Relaxed structures from a DFT study of a regular Si-Si bond near the interface of SiO2 on relaxed Si0.5Ge0.5(001)

They can include metastable forms and reference structures, such as a clean host or a free molecule. Learned potentials proposed many of the starting structures, and made any amorphous part.

A reaction's end (Ge47H5O72Si89, charge +1), relaxed in r2SCAN:
213
Lattice="11.1006 0 0 0 11.1006 0 0.0499 0.6202 30.3851" pbc="T T T"
O 10.348 5.486 0.002
O 10.945 0.388 0.322
O 5.397 9.196 0.406
O 3.553 10.973 0.436
Ge 1.658 7.303 0.489
Ge 6.625 1.137 0.614
Si 4.698 4.785 0.703
Si 0.982 1.472 0.79
Si 6.614 6.315 0.75
Si 9.937 10.283 0.809
Si 9.586 4.467 0.985
Si 5.853 8.317 1.723
Si 2.723 0.318 1.819
Si 2.857 5.742 1.883
Ge 0.109 8.574 1.93
Ge 5.615 2.951 1.958
Si 8.259 0.147 2.09
Ge 11.016 3.014 2.142
Si 8.189 5.654 2.331
Ge 4.237 7.189 3.234
Ge 4.123 1.577 3.308
Si 1.479 4.395 3.333
Si 6.982 9.734 3.324
Si 1.544 9.898 3.303
Ge 9.745 7.177 3.36
Ge 9.607 1.571 3.492
Si 6.946 4.169 3.577
Ge 0.057 0.121 4.712
Si 2.796 2.988 4.728
Ge 0.044 5.721 4.737
Si 2.865 8.536 4.707
Ge 5.541 11.179 4.663
Ge 5.517 5.688 4.75
Si 8.375 8.514 4.782
Si 8.336 2.922 4.951
Ge 1.441 1.563 6.115
Ge 1.472 7.132 6.108
Ge 7 7.077 6.128
Si 4.167 9.878 6.131
Si 9.738 9.88 6.141
Ge 6.938 1.458 6.173
Si 4.125 4.335 6.152
Si 9.746 4.351 6.176
Ge 0.048 2.969 7.535
Ge 5.553 2.952 7.522
Si 2.775 5.696 7.524
Si 8.354 5.686 7.536
Ge 0.048 8.523 7.527
Ge 5.589 8.522 7.508
Si 2.8 11.239 7.507
Si 8.358 11.204 7.536
Ge 4.142 1.546 8.921
Ge 9.717 1.54 8.903
Si 1.438 4.333 8.923
Si 6.994 4.309 8.907
Ge 4.16 7.103 8.889
Ge 9.709 7.104 8.915
Si 1.453 9.886 8.92
Si 6.993 9.867 8.917
Si 2.8 2.977 10.297
Si 8.366 2.951 10.286
Ge 5.567 5.681 10.278
Ge 11.107 5.667 10.302
Si 2.811 8.507 10.294
Si 8.332 8.512 10.291
Ge 0.039 11.243 10.314
Ge 5.591 11.245 10.303
Ge 1.455 1.588 11.71
Ge 7.013 1.574 11.705
Si 4.157 4.332 11.678
Si 9.703 4.298 11.695
Ge 1.443 7.069 11.675
Ge 6.969 7.1 11.681
Si 4.179 9.871 11.67
Si 9.691 9.868 11.654
Si 8.319 5.662 13.038
Ge 11.076 8.473 13.001
Si 2.852 11.256 13.039
Ge 0.036 2.996 13.126
Ge 5.607 3.04 13.071
Si 2.779 5.637 13.089
Ge 5.545 8.5 13.092
Si 8.375 11.233 13.069
Si 1.396 9.878 14.276
Ge 4.262 1.573 14.434
Ge 9.711 6.994 14.42
Si 7.03 9.838 14.426
Ge 9.708 1.57 14.485
Si 6.944 4.443 14.521
Ge 4.079 7.081 14.473
Si 1.459 4.312 14.576
Si 2.63 8.514 15.729
Si 8.326 3.031 15.814
Si 8.387 8.452 15.776
Ge 0.083 11.208 15.779
Ge 5.714 11.234 15.823
Si 2.828 2.857 15.905
Ge 0.057 5.734 15.973
Ge 5.516 5.831 15.969
Ge 3.75 10.245 16.873
Si 2.01 0.836 16.981
Si 10.192 9.398 16.958
Si 0.84 7.752 17.092
Si 7.133 1.558 17.161
Ge 9.822 4.154 17.338
Si 4.222 4.255 17.255
Si 6.953 7.31 17.276
H 10.816 3.084 17.813
O 8.368 0.912 18.064
O 7.629 6.189 18.234
O 6.376 8.454 18.318
H 3.937 9.859 18.332
Si 5.494 2.627 18.423
O 3.269 5.071 18.367
O 9.792 9.825 18.504
O 1.825 0.73 18.642
O 1.062 7.657 18.74
O 4.324 1.549 18.834
Si 8.802 5.46 19.071
Si 8.906 10.99 19.194
O 0.867 5.192 19.533
Si 2.881 1.545 19.565
O 2.211 2.997 19.619
Si 2.349 4.578 19.612
O 9.83 6.613 19.594
O 6.174 3.103 19.819
Si 0.329 6.693 19.815
Si 6.545 9.091 19.799
O 7.581 10.325 19.851
O 9.843 0.663 20.287
O 5.099 9.615 20.343
O 8.112 4.775 20.379
Si 6.671 4.213 20.864
O 5.55 5.379 20.908
O 7.061 7.968 20.87
O 2.962 4.99 21.041
O 3.141 1.024 21.058
O 3.871 7.413 21.089
O 0.667 7.154 21.323
Si 4.174 5.897 21.56
Si 4.3 8.897 21.564
Si 10.391 11.387 21.77
O 3.001 9.718 22.033
O 9.892 9.869 21.99
O 0.888 11.397 22.051
Si 2.488 11.247 22.233
O 6.817 3.483 22.289
Si 6.82 7.952 22.474
O 5.396 8.696 22.768
O 9.707 1.258 22.857
Si 0.516 6.897 22.903
O 6.827 6.441 23.037
O 10.982 5.45 23.245
O 4.183 5.789 23.177
O 7.982 8.683 23.282
Si 9.52 9.098 23.347
O 1.935 7.047 23.648
O 10.589 7.935 23.565
O 3.033 0.634 23.679
Si 6.487 3.054 23.803
O 5.074 2.293 23.927
Si 9.196 1.964 24.206
O 9.685 3.477 24.159
O 7.585 1.974 24.29
Si 3.188 6.316 24.339
Si 10.06 4.983 24.484
Si 7.13 5.915 24.539
O 9.586 10.03 24.631
Si 3.986 1.413 24.727
O 6.528 4.416 24.704
O 8.733 5.876 24.711
O 2.739 5.046 25.22
O 3.922 7.387 25.298
O 3.057 2.451 25.544
O 9.768 1.287 25.566
O 6.505 6.963 25.621
O 4.685 11.527 25.827
O 10.887 5.057 25.871
Si 10.135 10.845 25.864
O 0.641 10.666 26.019
Si 3.13 3.886 26.254
Si 5.16 7.571 26.317
O 5.228 9.126 26.77
O 4.575 4.155 26.938
Si 4.489 10.536 27.101
O 9.452 10.264 27.219
O 2.898 10.326 27.327
Si 10.634 5.053 27.449
Si 1.418 10.926 27.417
O 2.113 3.886 27.489
O 1.323 1.401 27.718
O 4.931 6.687 27.665
O 9.118 5.577 27.785
O 10.785 3.559 28.098
Si 5.115 5.136 28.089
O 0.573 6.096 28.133
O 6.69 4.734 28.243
Si 1.16 2.883 28.294
O 5.033 11.152 28.526
Si 10.135 9.716 28.574
O 0.604 10.161 28.594
O 10.168 8.117 28.749
Si 7.949 5.494 28.86
Si 0.142 7.057 29.367
O 4.408 4.942 29.531
O 7.483 6.82 29.647
H 7.461 2.279 29.752
O 1.58 2.867 29.848
O 9.311 10.344 29.812
H 8.173 3.496 30.083
O 8.555 4.419 30.086
Si 5.053 11.253 30.156
H 2.731 8.908 30.312

A reaction's end (Ge47H5O72Si89, charge +1), relaxed in r2SCAN:
213
Lattice="11.1006 0 0 0 11.1006 0 0.0499 0.6202 30.3851" pbc="T T T"
O 10.427 5.477 0.069
O 10.979 0.384 0.306
O 5.397 9.183 0.4
Ge 6.641 1.161 0.519
Ge 1.668 7.341 0.479
O 3.538 10.944 0.454
Si 4.676 4.771 0.7
Si 0.989 1.483 0.81
Si 9.936 10.317 0.806
Si 9.547 4.414 0.929
Si 6.593 6.325 0.854
Si 5.846 8.359 1.749
Si 2.725 0.324 1.832
Ge 5.636 2.935 1.914
Si 2.854 5.768 1.88
Ge 0.103 8.596 1.924
Si 8.243 0.193 2.051
Ge 11.002 3.028 2.137
Si 8.235 5.646 2.338
Ge 4.237 7.198 3.242
Ge 4.132 1.601 3.296
Si 1.472 4.399 3.319
Si 6.998 9.777 3.319
Si 1.538 9.911 3.307
Ge 9.749 7.2 3.362
Ge 9.605 1.581 3.482
Si 6.936 4.175 3.553
Ge 0.047 0.132 4.712
Ge 5.541 0.104 4.659
Si 2.797 3.004 4.717
Ge 0.048 5.733 4.729
Ge 5.52 5.69 4.749
Si 2.861 8.552 4.711
Si 8.376 8.536 4.777
Si 8.331 2.935 4.936
Ge 1.44 1.577 6.104
Ge 1.472 7.141 6.107
Ge 7 7.093 6.117
Si 4.17 9.896 6.125
Si 9.737 9.894 6.144
Ge 6.939 1.476 6.17
Si 4.121 4.345 6.151
Si 9.742 4.364 6.164
Si 2.797 0.154 7.5
Ge 0.045 2.982 7.525
Ge 5.552 2.964 7.52
Si 2.774 5.705 7.524
Si 8.353 5.7 7.528
Ge 0.047 8.533 7.526
Ge 5.588 8.535 7.501
Si 8.356 11.219 7.536
Ge 4.141 1.557 8.917
Ge 9.717 1.554 8.9
Si 1.434 4.342 8.919
Si 6.994 4.322 8.902
Ge 4.16 7.115 8.885
Ge 9.708 7.113 8.911
Si 1.454 9.898 8.915
Si 6.991 9.879 8.913
Si 2.797 2.986 10.293
Si 8.364 2.963 10.282
Ge 5.566 5.692 10.274
Ge 11.105 5.675 10.299
Si 2.81 8.517 10.29
Si 8.33 8.522 10.287
Ge 0.038 11.253 10.31
Ge 5.588 11.254 10.299
Si 9.69 9.877 11.649
Ge 1.454 1.596 11.708
Ge 7.012 1.583 11.7
Si 4.156 4.341 11.673
Si 9.701 4.307 11.693
Ge 1.442 7.077 11.671
Ge 6.968 7.109 11.679
Si 4.178 9.879 11.669
Si 8.317 5.671 13.037
Ge 11.074 8.481 12.998
Si 2.85 11.263 13.038
Ge 0.034 3.003 13.124
Ge 5.605 3.048 13.066
Si 2.777 5.646 13.085
Ge 5.544 8.508 13.091
Si 8.373 11.241 13.065
Si 1.394 9.883 14.275
Ge 4.26 1.58 14.431
Ge 9.711 7.002 14.418
Si 7.03 9.845 14.423
Ge 9.707 1.575 14.483
Si 6.943 4.448 14.518
Ge 4.078 7.087 14.472
Si 1.457 4.319 14.574
Si 2.628 8.519 15.729
Si 8.324 3.035 15.811
Si 8.385 8.459 15.775
Ge 0.081 11.212 15.779
Ge 5.714 11.241 15.819
Si 2.826 2.863 15.903
Ge 0.055 5.74 15.972
Ge 5.515 5.835 15.967
Ge 3.75 10.25 16.869
Si 2.008 0.841 16.98
Si 10.19 9.403 16.959
Si 0.838 7.756 17.094
Si 7.133 1.562 17.16
Ge 9.82 4.157 17.335
Si 4.222 4.258 17.252
Si 6.951 7.314 17.274
H 10.811 3.086 17.811
O 8.365 0.916 18.068
O 7.631 6.196 18.235
O 6.37 8.456 18.317
H 3.939 9.866 18.329
Si 5.493 2.629 18.42
O 3.276 5.072 18.37
O 9.79 9.83 18.506
O 1.825 0.731 18.641
O 1.06 7.657 18.743
O 4.325 1.546 18.831
Si 8.8 5.46 19.071
Si 8.902 10.992 19.197
O 0.868 5.186 19.522
Si 2.884 1.543 19.563
O 2.217 2.996 19.62
Si 2.352 4.576 19.61
O 9.831 6.609 19.601
O 6.164 3.108 19.819
Si 0.331 6.685 19.813
Si 6.539 9.091 19.799
O 7.576 10.325 19.853
O 9.834 0.661 20.296
O 5.094 9.614 20.346
O 8.106 4.776 20.377
Si 6.666 4.216 20.864
O 5.546 5.383 20.915
O 7.055 7.966 20.87
O 2.958 4.989 21.042
O 3.143 1.021 21.056
O 3.861 7.413 21.093
O 0.677 7.129 21.325
Si 4.167 5.897 21.563
Si 4.294 8.896 21.567
Si 10.39 11.378 21.773
O 2.998 9.72 22.039
O 9.913 9.85 21.982
O 0.887 11.406 22.051
Si 2.486 11.25 22.234
O 6.812 3.483 22.288
Si 6.817 7.953 22.474
O 5.39 8.689 22.771
O 9.695 1.227 22.872
Si 0.515 6.869 22.904
O 6.838 6.443 23.04
O 4.176 5.788 23.181
O 10.996 5.417 23.251
O 7.974 8.701 23.274
Si 9.522 9.08 23.334
O 10.562 7.891 23.548
O 3.025 0.638 23.682
O 1.926 7.044 23.662
Si 6.48 3.054 23.802
O 5.067 2.292 23.929
Si 9.182 1.942 24.216
O 9.692 3.448 24.173
O 7.572 1.97 24.289
Si 3.184 6.314 24.346
Si 10.067 4.956 24.489
Si 7.138 5.91 24.54
O 9.618 10 24.624
Si 3.981 1.41 24.733
O 6.524 4.415 24.704
O 8.74 5.852 24.712
O 2.733 5.045 25.23
O 3.926 7.38 25.306
O 9.728 1.255 25.583
O 3.062 2.451 25.556
O 6.514 6.962 25.619
O 4.672 11.523 25.834
O 10.894 5.031 25.877
Si 10.129 10.821 25.867
O 0.635 10.682 26.032
Si 3.137 3.887 26.262
Si 5.171 7.574 26.314
O 5.243 9.13 26.762
O 4.58 4.182 26.941
Si 4.484 10.528 27.108
O 9.444 10.199 27.209
O 2.893 10.29 27.323
Si 1.418 10.895 27.433
O 2.129 3.867 27.505
Si 10.637 5.023 27.454
O 4.952 6.708 27.676
O 1.337 1.36 27.788
O 9.097 5.48 27.782
O 10.819 3.542 28.113
Si 5.09 5.158 28.11
O 0.521 6.137 28.116
Si 1.187 2.863 28.324
O 6.641 4.739 28.353
O 5.011 11.139 28.536
Si 10.112 9.701 28.587
O 0.595 10.067 28.572
Si 8.012 5.273 28.932
O 10.037 8.094 28.874
Si 0.136 7.054 29.398
H 8.342 7.49 29.446
O 4.332 4.987 29.529
O 7.604 6.843 29.582
H 7.407 2.274 29.653
O 9.302 10.382 29.802
O 1.614 2.879 29.875
O 8.559 4.404 30.17
Si 5.05 11.26 30.174
H 2.738 8.943 30.295

A reaction's end (Ge47H5O72Si89, charge +1), relaxed in r2SCAN:
213
Lattice="11.1006 0 0 0 11.1006 0 0.0499 0.6202 30.3851" pbc="T T T"
O 10.44 5.534 0.115
O 10.977 0.402 0.286
O 5.35 9.192 0.404
O 3.529 10.991 0.431
Ge 6.656 1.152 0.512
Ge 1.681 7.339 0.466
Si 6.643 6.329 0.722
Si 0.976 1.499 0.82
Si 4.718 4.809 0.824
Si 9.953 10.308 0.783
Si 9.54 4.452 0.93
Si 5.847 8.316 1.703
Si 2.716 0.329 1.826
Ge 5.648 2.903 1.935
Si 2.822 5.76 1.893
Ge 0.111 8.59 1.917
Si 8.253 0.17 2.04
Ge 10.979 3.042 2.135
Si 8.199 5.659 2.326
Ge 4.252 7.184 3.232
Ge 4.125 1.585 3.304
Si 1.458 4.382 3.33
Ge 9.739 7.194 3.346
Si 6.994 9.746 3.291
Si 1.543 9.902 3.3
Ge 9.601 1.568 3.472
Si 6.943 4.178 3.559
Ge 5.546 11.18 4.645
Ge 0.048 0.124 4.704
Si 2.796 2.995 4.723
Ge 0.035 5.731 4.724
Si 2.863 8.535 4.699
Ge 5.517 5.679 4.752
Si 8.376 8.531 4.767
Si 8.331 2.921 4.932
Ge 1.437 1.567 6.103
Ge 1.467 7.134 6.1
Ge 7.001 7.086 6.112
Si 4.171 9.881 6.117
Si 9.734 9.888 6.138
Ge 6.935 1.462 6.162
Si 4.119 4.337 6.155
Si 9.739 4.354 6.16
Ge 0.043 2.974 7.522
Ge 5.551 2.952 7.516
Si 2.769 5.7 7.521
Si 8.351 5.691 7.524
Ge 0.044 8.527 7.52
Ge 5.589 8.525 7.497
Si 2.798 11.241 7.494
Si 8.354 11.212 7.531
Ge 4.138 1.546 8.913
Ge 9.714 1.547 8.896
Si 1.432 4.336 8.916
Si 6.992 4.313 8.898
Ge 4.157 7.109 8.882
Ge 9.706 7.106 8.906
Si 1.452 9.89 8.911
Si 6.99 9.871 8.909
Si 2.796 2.979 10.289
Si 8.363 2.957 10.279
Ge 5.563 5.685 10.27
Ge 11.103 5.669 10.297
Si 2.808 8.511 10.288
Si 8.329 8.515 10.283
Ge 0.037 11.247 10.305
Ge 5.586 11.247 10.297
Si 9.689 9.871 11.646
Ge 1.452 1.59 11.704
Ge 7.01 1.577 11.697
Si 4.153 4.335 11.67
Si 9.699 4.302 11.691
Ge 1.44 7.072 11.669
Ge 6.966 7.103 11.675
Si 4.176 9.874 11.666
Si 8.315 5.667 13.034
Ge 11.073 8.476 12.996
Si 2.847 11.258 13.035
Ge 0.033 2.998 13.121
Ge 5.603 3.044 13.064
Si 2.776 5.64 13.084
Ge 5.542 8.502 13.088
Si 8.372 11.236 13.062
Si 1.392 9.879 14.273
Ge 4.258 1.577 14.429
Ge 9.707 6.998 14.417
Si 7.027 9.841 14.421
Ge 9.705 1.571 14.48
Si 6.941 4.446 14.515
Ge 4.077 7.083 14.471
Si 1.454 4.316 14.572
Si 2.626 8.515 15.727
Si 8.322 3.034 15.807
Si 8.383 8.456 15.775
Ge 0.079 11.209 15.777
Ge 5.711 11.238 15.817
Si 2.823 2.861 15.901
Ge 0.052 5.737 15.97
Ge 5.516 5.833 15.967
Ge 3.747 10.247 16.867
Si 2.006 0.838 16.976
Si 10.188 9.4 16.959
Si 0.836 7.753 17.093
Si 7.132 1.561 17.155
Si 4.222 4.255 17.249
Ge 9.818 4.155 17.334
Si 6.951 7.312 17.278
H 10.809 3.083 17.811
O 8.367 0.915 18.06
O 7.632 6.197 18.241
O 6.37 8.453 18.324
H 3.936 9.863 18.328
Si 5.491 2.627 18.416
O 3.282 5.071 18.374
O 9.785 9.826 18.506
O 1.823 0.731 18.638
O 1.058 7.653 18.743
O 4.327 1.541 18.827
Si 8.8 5.456 19.073
Si 8.899 10.994 19.192
O 0.873 5.182 19.524
Si 2.885 1.54 19.559
O 2.223 2.995 19.622
Si 2.357 4.574 19.612
O 9.833 6.6 19.61
O 6.154 3.112 19.818
Si 0.334 6.681 19.815
Si 6.538 9.096 19.802
O 7.57 10.335 19.849
O 9.834 0.667 20.288
O 5.089 9.611 20.348
O 8.103 4.771 20.38
Si 6.661 4.214 20.865
O 5.547 5.385 20.929
O 7.062 7.983 20.881
O 2.96 4.988 21.047
O 3.144 1.016 21.052
O 3.865 7.412 21.12
O 0.687 7.125 21.326
Si 4.167 5.893 21.578
Si 4.295 8.901 21.577
Si 10.385 11.388 21.767
O 2.994 9.721 22.045
O 9.899 9.863 21.978
O 0.883 11.407 22.048
Si 2.482 11.251 22.23
O 6.803 3.478 22.288
Si 6.821 7.973 22.484
O 5.394 8.711 22.781
O 9.697 1.25 22.86
Si 0.52 6.877 22.905
O 6.828 6.461 23.046
O 4.165 5.772 23.199
O 11.012 5.423 23.267
O 7.978 8.713 23.295
Si 9.527 9.095 23.337
O 10.563 7.901 23.537
O 3.025 0.646 23.676
O 1.929 7.059 23.672
Si 6.483 3.057 23.806
O 5.061 2.314 23.955
Si 9.184 1.957 24.209
O 9.675 3.47 24.169
O 7.572 1.968 24.285
Si 3.179 6.322 24.358
Si 10.07 4.971 24.498
Si 7.149 5.92 24.536
O 9.652 10.022 24.618
Si 3.97 1.416 24.733
O 6.544 4.422 24.703
O 8.749 5.88 24.702
O 2.715 5.067 25.266
O 3.933 7.383 25.314
O 3.027 2.458 25.544
O 9.743 1.278 25.571
O 6.519 6.957 25.63
O 4.658 11.532 25.839
O 10.88 5.043 25.894
Si 10.15 10.846 25.866
O 0.659 10.726 26.033
Si 3.142 3.884 26.254
Si 5.182 7.582 26.314
O 5.253 9.13 26.774
O 4.629 4.149 26.868
Si 4.487 10.53 27.111
O 9.468 10.231 27.204
O 2.902 10.261 27.316
Si 1.445 10.912 27.435
Si 10.605 5.01 27.472
O 2.253 3.873 27.6
O 4.955 6.676 27.667
O 1.445 1.382 27.784
O 9.085 5.481 27.812
Si 5.188 5.125 27.998
O 10.851 3.499 28.052
O 0.556 6.035 28.175
Si 1.216 2.864 28.327
O 6.667 4.671 28.365
O 5.008 11.156 28.531
Si 10.143 9.69 28.567
O 0.61 10.145 28.589
O 10.181 8.091 28.739
Si 7.992 5.369 28.991
H 3.405 4.521 29.354
Si 0.152 7.043 29.387
O 4.304 4.891 29.464
O 7.465 6.785 29.622
H 7.413 2.295 29.655
O 9.329 10.337 29.798
O 1.626 2.921 29.889
O 8.593 4.418 30.165
Si 5.043 11.27 30.172
H 2.783 8.929 30.321

A reaction's end (Ge47H5O72Si89, charge +1), relaxed in r2SCAN:
213
Lattice="11.1006 0 0 0 11.1006 0 0.0499 0.6202 30.3851" pbc="T T T"
O 10.457 5.531 0.093
O 10.971 0.375 0.31
Ge 1.665 7.34 0.444
O 5.362 9.184 0.392
O 3.551 10.977 0.437
Ge 6.666 1.135 0.488
Si 4.389 4.512 0.728
Si 0.991 1.47 0.797
H 5.57 5.678 0.803
Si 6.976 6.549 0.796
Si 9.945 10.288 0.795
Si 9.582 4.432 0.904
Si 5.859 8.388 1.735
Si 2.727 0.319 1.82
Ge 5.649 2.87 1.91
Si 2.755 5.757 1.896
Ge 0.124 8.588 1.916
Si 8.253 0.176 2.037
Ge 11.005 3.018 2.112
Si 8.328 5.627 2.384
Ge 4.247 7.17 3.196
Ge 4.125 1.578 3.31
Si 6.999 9.787 3.325
Si 1.547 9.905 3.299
Si 1.432 4.378 3.351
Ge 9.793 7.217 3.396
Ge 9.604 1.579 3.46
Si 6.921 4.191 3.521
Ge 0.047 0.131 4.698
Ge 5.542 0.097 4.673
Si 2.798 2.999 4.722
Ge 5.514 5.692 4.732
Si 2.873 8.533 4.683
Ge 0.048 5.729 4.768
Si 8.378 8.539 4.778
Si 8.318 2.934 4.905
Ge 1.438 1.568 6.101
Si 4.126 4.343 6.147
Ge 1.492 7.139 6.112
Ge 7 7.087 6.11
Si 4.169 9.876 6.119
Si 9.741 9.897 6.141
Ge 6.943 1.48 6.166
Si 9.725 4.353 6.164
Ge 0.04 2.974 7.519
Ge 5.555 2.962 7.518
Si 2.784 5.701 7.528
Si 8.346 5.694 7.528
Ge 0.052 8.531 7.52
Ge 5.59 8.526 7.5
Si 2.797 11.24 7.494
Si 8.36 11.221 7.532
Ge 4.141 1.549 8.908
Ge 9.719 1.549 8.902
Si 1.433 4.337 8.912
Si 6.992 4.318 8.905
Ge 4.165 7.11 8.891
Ge 9.71 7.109 8.903
Si 1.454 9.893 8.916
Si 6.994 9.876 8.906
Si 2.796 2.979 10.286
Si 8.365 2.96 10.282
Ge 5.568 5.687 10.28
Ge 11.105 5.671 10.295
Si 2.811 8.513 10.29
Si 8.333 8.518 10.281
Ge 0.04 11.248 10.31
Ge 5.589 11.25 10.295
Si 9.691 9.872 11.648
Ge 1.456 1.592 11.707
Ge 7.012 1.578 11.698
Si 4.154 4.334 11.671
Si 9.703 4.304 11.692
Ge 1.442 7.072 11.669
Ge 6.972 7.108 11.678
Si 4.179 9.876 11.666
Si 8.32 5.668 13.036
Ge 11.075 8.476 12.998
Si 2.852 11.259 13.036
Ge 0.035 3 13.123
Ge 5.605 3.044 13.065
Si 2.777 5.641 13.084
Ge 5.545 8.505 13.089
Si 8.374 11.237 13.064
Si 1.396 9.879 14.274
Ge 4.261 1.576 14.431
Ge 9.712 6.997 14.42
Si 7.03 9.842 14.423
Ge 9.707 1.571 14.481
Si 6.943 4.446 14.517
Ge 4.079 7.083 14.47
Si 1.457 4.316 14.574
Si 2.628 8.515 15.729
Si 8.325 3.032 15.81
Si 8.385 8.455 15.775
Ge 0.082 11.208 15.777
Ge 5.713 11.238 15.819
Si 2.827 2.86 15.901
Ge 0.057 5.736 15.974
Ge 5.516 5.832 15.966
Ge 3.75 10.247 16.87
Si 2.009 0.839 16.978
Si 10.191 9.398 16.957
Si 0.839 7.752 17.097
Si 7.132 1.56 17.159
Ge 9.823 4.152 17.337
Si 4.22 4.257 17.252
Si 6.953 7.309 17.277
H 10.816 3.079 17.806
O 8.365 0.909 18.06
O 7.634 6.184 18.227
O 6.378 8.447 18.325
H 3.942 9.862 18.329
Si 5.492 2.628 18.42
O 3.272 5.073 18.366
O 9.789 9.825 18.501
O 1.824 0.732 18.637
O 1.059 7.656 18.746
O 4.324 1.546 18.827
Si 8.802 5.456 19.07
Si 8.903 10.989 19.193
O 0.87 5.19 19.532
Si 2.882 1.544 19.562
O 2.217 2.998 19.614
Si 2.353 4.578 19.612
O 9.831 6.608 19.595
O 6.166 3.109 19.815
Si 0.329 6.689 19.822
Si 6.545 9.086 19.808
O 7.578 10.323 19.85
O 9.841 0.661 20.283
O 5.098 9.609 20.346
O 8.109 4.772 20.375
Si 6.669 4.212 20.865
O 5.551 5.381 20.917
O 7.064 7.968 20.882
O 2.966 4.987 21.042
O 3.141 1.021 21.053
O 3.87 7.411 21.099
O 0.663 7.139 21.332
Si 4.174 5.895 21.57
Si 4.3 8.895 21.572
Si 10.389 11.383 21.766
O 3.002 9.72 22.038
O 9.885 9.867 21.985
O 0.887 11.39 22.04
Si 2.486 11.247 22.231
O 6.817 3.475 22.284
Si 6.82 7.951 22.487
O 5.396 8.697 22.776
O 9.712 1.256 22.852
Si 0.516 6.895 22.918
O 6.821 6.442 23.053
O 4.178 5.784 23.187
O 10.989 5.451 23.277
O 7.982 8.685 23.294
Si 9.52 9.102 23.349
O 10.59 7.94 23.568
O 3.021 0.643 23.677
O 1.939 7.055 23.654
Si 6.489 3.043 23.799
O 5.071 2.288 23.919
O 9.646 3.485 24.128
Si 9.188 1.963 24.197
O 7.577 1.949 24.277
Si 3.184 6.314 24.35
Si 10.048 4.974 24.499
Si 7.13 5.907 24.552
O 9.596 10.044 24.625
Si 3.983 1.412 24.725
O 6.54 4.401 24.703
O 8.733 5.886 24.721
O 2.725 5.044 25.227
O 3.92 7.377 25.316
O 9.768 1.301 25.561
O 3.07 2.455 25.55
O 6.494 6.938 25.642
O 4.677 11.516 25.818
O 10.853 4.998 25.897
Si 10.138 10.86 25.862
O 0.643 10.69 26.018
Si 3.139 3.89 26.26
Si 5.158 7.562 26.335
O 5.242 9.122 26.767
O 4.59 4.183 26.929
Si 4.485 10.523 27.091
O 9.456 10.267 27.214
O 2.896 10.286 27.306
Si 1.43 10.915 27.416
O 2.139 3.876 27.508
Si 10.592 5.002 27.477
O 1.379 1.383 27.748
O 4.915 6.701 27.698
O 9.079 5.499 27.824
O 10.806 3.513 28.117
Si 5.098 5.148 28.11
O 0.543 6.057 28.136
Si 1.19 2.869 28.31
O 6.638 4.747 28.377
O 5.011 11.145 28.517
Si 10.139 9.701 28.562
O 0.608 10.143 28.584
O 10.166 8.101 28.733
Si 7.974 5.394 28.987
Si 0.148 7.048 29.352
O 4.278 4.937 29.509
H 7.429 2.308 29.649
O 7.526 6.849 29.647
O 9.321 10.322 29.81
O 1.619 2.866 29.866
Si 5.05 11.262 30.147
O 8.56 4.453 30.184
H 2.792 8.926 30.346
